Computed values

Formula  Symmetry  Method  Volume [Å³ per atom]
Nb2V4InSn  P4/mmm  DFT (PBEsol)  16.0
AuGeSe3  C2/m  r²SCAN+rVV10  25.4